DFT results

At the r2SCAN level, ScPd₂AgAl₂ in P3̄m1, #164 shows a volume-normalized absorption cross section of a small nanosphere in water (400–700 nm) of 25 μm²/μm³ and a volume-normalized absorption cross section of a small nanosphere in water (700–1350 nm) of 4.9 μm²/μm³. At the r2SCAN level, TiMo₃ in Immm, #71 shows a volume-normalized absorption cross section of a small nanosphere in water (400–700 nm) of 10 μm²/μm³ and a volume-normalized absorption cross section of a small nanosphere in water (700–1350 nm) of 3.2 μm²/μm³. According to r2SCAN, Zr₅TaN₆ in C2/m, #12 has a volume-normalized absorption cross section of a small nanosphere in water (400–700 nm) of 61 μm²/μm³ and a volume-normalized absorption cross section of a small nanosphere in water (700–1350 nm) of 0.58 μm²/μm³. According to r2SCAN+rVV10, Y₄BCl₅ in C2/m, #12 has a volume-normalized absorption cross section of a small nanosphere in water (400–700 nm) of 18 μm²/μm³ and a volume-normalized absorption cross section of a small nanosphere in water (700–1350 nm) of 11 μm²/μm³. At the r2SCAN level, WPt₂Zn in P4/mmm, #123 shows a volume-normalized absorption cross section of a small nanosphere in water (400–700 nm) of 14 μm²/μm³ and a volume-normalized absorption cross section of a small nanosphere in water (700–1350 nm) of 4.3 μm²/μm³. At the r2SCAN level, TiPtZn₂ in F4̄3m, #216 shows a volume-normalized absorption cross section of a small nanosphere in water (400–700 nm) of 14 μm²/μm³ and a volume-normalized absorption cross section of a small nanosphere in water (700–1350 nm) of 2.3 μm²/μm³. According to r2SCAN, Sc₂SnSe in Pmmn, #59 has a volume-normalized absorption cross section of a small nanosphere in water (400–700 nm) of 19 μm²/μm³ and a volume-normalized absorption cross section of a small nanosphere in water (700–1350 nm) of 6.2 μm²/μm³. According to r2SCAN, Ca₂Rh₅AlP₂ in P4/mbm, #127 has a volume-normalized absorption cross section of a small nanosphere in water (400–700 nm) of 19 μm²/μm³ and a volume-normalized absorption cross section of a small nanosphere in water (700–1350 nm) of 5.4 μm²/μm³. According to r2SCAN, Rh₄Zn₂SnGe in P4/mmm, #123 has a volume-normalized absorption cross section of a small nanosphere in water (400–700 nm) of 17 μm²/μm³ and a volume-normalized absorption cross section of a small nanosphere in water (700–1350 nm) of 6.5 μm²/μm³. At the r2SCAN level, Cu₃ZrSe₄ in Amm2, #38 shows a volume-normalized absorption cross section of a small nanosphere in water (400–700 nm) of 17 μm²/μm³ and a volume-normalized absorption cross section of a small nanosphere in water (700–1350 nm) of 7.6 μm²/μm³. At the r2SCAN level, Nb₅GeB₂ in I4/mcm, #140 shows a volume-normalized absorption cross section of a small nanosphere in water (400–700 nm) of 12 μm²/μm³ and a volume-normalized absorption cross section of a small nanosphere in water (700–1350 nm) of 4.2 μm²/μm³. According to r2SCAN, Ag₈Te in I4/mmm, #139 has a volume-normalized absorption cross section of a small nanosphere in water (400–700 nm) of 23 μm²/μm³ and a volume-normalized absorption cross section of a small nanosphere in water (700–1350 nm) of 4.2 μm²/μm³. At the r2SCAN level, TiNi₂Ga₂ in Pmmn, #59 shows a volume-normalized absorption cross section of a small nanosphere in water (400–700 nm) of 11 μm²/μm³ and a volume-normalized absorption cross section of a small nanosphere in water (700–1350 nm) of 5.2 μm²/μm³. At the r2SCAN level, Cu₅Zn₄ in I4/mmm, #139 shows a volume-normalized absorption cross section of a small nanosphere in water (400–700 nm) of 23 μm²/μm³ and a volume-normalized absorption cross section of a small nanosphere in water (700–1350 nm) of 0.48 μm²/μm³. According to r2SCAN, Sc₂Ni₃Si₅ in Cmc2₁, #36 has a volume-normalized absorption cross section of a small nanosphere in water (400–700 nm) of 10 μm²/μm³ and a volume-normalized absorption cross section of a small nanosphere in water (700–1350 nm) of 4.0 μm²/μm³. According to r2SCAN+rVV10, PtBi₃ in Im3̄, #204 has a volume-normalized absorption cross section of a small nanosphere in water (400–700 nm) of 15 μm²/μm³ and a volume-normalized absorption cross section of a small nanosphere in water (700–1350 nm) of 4.0 μm²/μm³. According to r2SCAN, Ag₅PdSe₅ in C2/m, #12 has a volume-normalized absorption cross section of a small nanosphere in water (400–700 nm) of 28 μm²/μm³ and a volume-normalized absorption cross section of a small nanosphere in water (700–1350 nm) of 9.3 μm²/μm³. At the r2SCAN level, ScZr2ZnO in P4/mmm shows a volume-normalized absorption cross section of a small nanosphere in water (400–700 nm) of 13 μm²/μm³ and a volume-normalized absorption cross section of a small nanosphere in water (700–1350 nm) of 6.0 μm²/μm³. According to r2SCAN, La₃Ni₂Cu₃ in Cmcm, #63 has a volume-normalized absorption cross section of a small nanosphere in water (400–700 nm) of 18 μm²/μm³ and a volume-normalized absorption cross section of a small nanosphere in water (700–1350 nm) of 5.1 μm²/μm³. At the r2SCAN level, Pd₆AuAs in C2/m, #12 shows a volume-normalized absorption cross section of a small nanosphere in water (400–700 nm) of 20 μm²/μm³ and a volume-normalized absorption cross section of a small nanosphere in water (700–1350 nm) of 4.5 μm²/μm³. At the r2SCAN level, SrHfAs₂ in R3̄m, #166 shows a volume-normalized absorption cross section of a small nanosphere in water (400–700 nm) of 17 μm²/μm³ and a volume-normalized absorption cross section of a small nanosphere in water (700–1350 nm) of 3.5 μm²/μm³. At the r2SCAN level, MgZr4Cu in P4/mmm shows a volume-normalized absorption cross section of a small nanosphere in water (400–700 nm) of 13 μm²/μm³ and a volume-normalized absorption cross section of a small nanosphere in water (700–1350 nm) of 4.1 μm²/μm³. According to r2SCAN, La₂MgPt₂ in P4/mbm, #127 has a volume-normalized absorption cross section of a small nanosphere in water (400–700 nm) of 19 μm²/μm³ and a volume-normalized absorption cross section of a small nanosphere in water (700–1350 nm) of 6.3 μm²/μm³. According to r2SCAN, Cu₂ZnSnSe₄ in I4̄2m, #121 has a volume-normalized absorption cross section of a small nanosphere in water (400–700 nm) of 7.7 μm²/μm³ and a volume-normalized absorption cross section of a small nanosphere in water (700–1350 nm) of 4.6 μm²/μm³. According to r2SCAN, La₄Au₂O in Cmce, #64 has a volume-normalized absorption cross section of a small nanosphere in water (400–700 nm) of 30 μm²/μm³ and a volume-normalized absorption cross section of a small nanosphere in water (700–1350 nm) of 5.8 μm²/μm³. At the r2SCAN level, SrIr₂Sn₂ in P4/nmm, #129 shows a volume-normalized absorption cross section of a small nanosphere in water (400–700 nm) of 24 μm²/μm³ and a volume-normalized absorption cross section of a small nanosphere in water (700–1350 nm) of 5.2 μm²/μm³. At the r2SCAN level, BaPdSn in P2₁/c, #14 shows a volume-normalized absorption cross section of a small nanosphere in water (400–700 nm) of 23 μm²/μm³ and a volume-normalized absorption cross section of a small nanosphere in water (700–1350 nm) of 5.9 μm²/μm³. At the r2SCAN level, CaAcRhZn in Amm2, #38 shows a volume-normalized absorption cross section of a small nanosphere in water (400–700 nm) of 19 μm²/μm³ and a volume-normalized absorption cross section of a small nanosphere in water (700–1350 nm) of 6.1 μm²/μm³. According to r2SCAN, HfGe₂ in Fddd, #70 has a volume-normalized absorption cross section of a small nanosphere in water (400–700 nm) of 11 μm²/μm³ and a volume-normalized absorption cross section of a small nanosphere in water (700–1350 nm) of 5.0 μm²/μm³. According to r2SCAN, ScCuAgGa in F4̄3m, #216 has a volume-normalized absorption cross section of a small nanosphere in water (400–700 nm) of 17 μm²/μm³ and a volume-normalized absorption cross section of a small nanosphere in water (700–1350 nm) of 5.9 μm²/μm³. At the r2SCAN level, TiNbSi in P6̄2m, #189 shows a volume-normalized absorption cross section of a small nanosphere in water (400–700 nm) of 14 μm²/μm³ and a volume-normalized absorption cross section of a small nanosphere in water (700–1350 nm) of 3.3 μm²/μm³. According to r2SCAN, ZrTaC in Pmmn, #59 has a volume-normalized absorption cross section of a small nanosphere in water (400–700 nm) of 16 μm²/μm³ and a volume-normalized absorption cross section of a small nanosphere in water (700–1350 nm) of 5.7 μm²/μm³.